First-principles data

Q: What does LAK give for Ti5Te4 [I4/m, No. 87] (remark: doubtful: it includes the strain energy of another functional's geometry)?
A: The formation enthalpy is -0.6 eV per atom.

Task: estimate the DFT-PBEsol result for Cd2SO [P4/mmm, No. 123] (+1% biaxial strain in the (110) plane, other dimensions held).
Answer: density of states within about 0.2 eV of the Fermi energy 0.015 states/eV per atom, elastic strain energy 2.343 meV/atom and ⟨σ∥⟩ (tension positive) 2.231 GPa

Q: What does PBE+D3(BJ) give for MgGeN2 [P3m1, No. 156] (-0.75% biaxial strain in the (0001) plane)?
A: The volume per atom is 12 Å³ per atom.

Q: What does DFT (LDA) give for AgSbBr4 [P3m1, No. 156]?
A: The electron effective mass m* is 1.19 m_e.